Simulation summary

## ordered Sr0.5Ca0.5PbO3 (space group Pmc2_1, orthorhombic)
DFT-HSE06 results
remark: without LO-TO splitting
top optical phonon: 633 cm-1

## elemental sulfur (space group P3_221, trigonal)
HSE06+D3 results
lattice constant a: 8.031 Å
lattice constant c: 4.327 Å
density: 1.983 g/cm³
mean distance to the nearest neighbour: 2.041 Å
observed: S (octahedral (orthorhombic), Fddd): density 2.07 g/cm³ (273 K)

## ordered Ba0.5Sr0.5CaOTe (space group P3m1, trigonal), under biaxial strain of +1.2% in the (0001) plane
r2SCAN+D4 results
remark: without LO-TO splitting
top optical phonon: 557 cm-1

## erbium iron silicide (ErFe2Si2) (space group I4/mmm, tetragonal)
PBEsol+SOC results
net moment: 0.65 μB/atom

## intermetallic Nb5Zn (space group P-62m, hexagonal)
DFT-PBEsol results
energy of formation: 0.22 eV/atom

## SiGe2P3 (space group P-1, triclinic)
rVV10 results
density of states within about 0.4 eV of the Fermi level: 0.068 states/eV per atom
shear modulus (Hill average): 28.07 GPa
Young's modulus (Hill average): 68.51 GPa
highest zone-centre vibration of the computed cell: 452.8 cm⁻¹
energy of mixing from SiP and GeP in the R-3m structure: 3.496 meV/atom
Poisson's ratio (Hill average): 0.220

## 2H-tungsten(IV) telluride, under uniaxial strain of -1.6% in the [0001] direction
r2SCAN+rVV10 results
energy relative to the unstrained cell: 0.963 meV/atom
uniaxial stress, positive in tension: -0.784 GPa

## ordered Cs1.5Rb0.5AuP (space group Pm, monoclinic), +3% biaxial (001) strain at constant perpendicular cell length
DFT-PBEsol results
lowest optical phonon at the zone centre (negative if imaginary): 23.66 cm⁻¹

## potassium magnesium bismuth oxide (K3Mg2BiO6) (space group C2/m, monoclinic)
DFT-r2SCAN results
volume: 13.6 Å³/atom

## intermetallic MgTiCu4 (space group F-43m, cubic)
r2SCAN+SOC results
volume: 13.5 Å³/atom

## intermetallic LaSc2Mg3 (space group P4/mmm, tetragonal)
rMS-RPBEl results
density of states within about 0.2 eV of the Fermi level: 1.074 states/eV per atom

## CsRb3Se2 (space group P-4m2)
DFT-PBEsol results
energy of formation: -1.06 eV/atom

## ordered Cs0.5Rb0.5AuClF2 (space group Cm, monoclinic)
DFT-PBEsol results
lowest optical phonon at the zone centre (negative if imaginary): 30.16 cm⁻¹

## TiMg2 (space group P6/mmm)
DFT (LDA) results
volume: 18.9 Å³/atom

## barium aluminum bismuth oxide (Ba2AlBiO6) (space group Fm-3m, cubic)
DFT-r2SCAN results
remark: doubtful: the gap is so narrow that the bands may be inverted
mean electron mass: 0.13 m_e

## sodium aluminum selenide (NaAlSe2) (space group R3m, rhombohedral)
PET-OMat-S (machine-learned potential) results
lowest optical phonon at the zone centre (negative if imaginary): 102.0 cm⁻¹
mean lattice thermal conductivity at 300 K: 2.679 W/(m K)
lattice thermal conductivity across the c axis at 300 K: 3.287 W/(m K)
lattice thermal conductivity along the c axis at 300 K: 1.464 W/(m K)
mean lattice thermal conductivity at 300 K with a single isotope of each element: 2.701 W/(m K)

## intermetallic IrPd3Al4 (space group P4/mmm, tetragonal)
r2SCAN-L results
remark: doubtful: it includes the strain energy of another functional's geometry
energy of formation: -0.85 eV/atom

## LaAlGe2 (space group P-3m1)
DFT-HSE06 results
energy of formation: -0.63 eV/atom

## aluminum hafnium nitride (Al2HfN2) (space group C2/m, monoclinic)
rVV10 results
density of states within about 0.4 eV of the Fermi level: 0.295 states/eV per atom

## LaScNi2Sn2 (space group P-3m1)
MACE-MPA-0 (machine-learned potential) results
lowest optical phonon at the zone centre (negative if imaginary): 59.90 cm⁻¹

## intermetallic ZrScRh10 (space group C2/m, monoclinic), under uniaxial strain of -1.5% in the [100] direction
optB88-vdW results
density of states within about 0.4 eV of the Fermi level: 1.146 states/eV per atom

## lithium thallium oxide (LiTlO2) (space group P3m1, trigonal)
B1WC results
calculated band gap: 2.06 eV

## intermetallic MgZrRu4 (space group F-43m, cubic), +3% biaxial (001) strain at constant perpendicular cell length
DFT-PBEsol results
remark: without LO-TO splitting
top optical phonon: 278 cm-1

## cesium lanthanum mercury bromide (CsLaHgBr6) (space group P312, trigonal), under 1 GPa pressure
HSEsol results
calculated smallest direct gap: 3.178 eV

## AlB2N3 (space group Imm2)
DD-r2SCANH results
calculated band gap: 5.21 eV

## molybdenum silicide (Mo2Si) (space group P-62m, hexagonal)
OFR2 results
density of states within about 0.2 eV of the Fermi level: 0.592 states/eV per atom

## strontium silver zinc germanide (SrAgZnGe2) (space group I-4m2, tetragonal)
DFT-PBEsol results
calculated band gap: 0.00 eV

## B5P3NSb (space group R3m, rhombohedral)
AM05 results
density of states within about 0.2 eV of the Fermi level: 0.078 states/eV per atom

## vanadium ruthenium germanide (VRuGe) (space group P-6m2, hexagonal), lattice fixed to that of NbRuGe
DFT-HSE06 results
calculated band gap: 0.00 eV

## α-tungsten hemicarbide (space group P-3m1, trigonal)
MACE-MPA-0 (machine-learned potential) results
energy of formation: 0.01 eV/atom
observed: formation enthalpy -26.4 kJ/mol (298 K)

## CGe2Si5 (space group Pmm2, orthorhombic)
DFT-PBEsol results
density of states within about 0.2 eV of the Fermi level: 0.080 states/eV per atom

## LaSAt (space group C2/m, monoclinic)
SCAN+rVV10 results
volume: 36.3 Å³/atom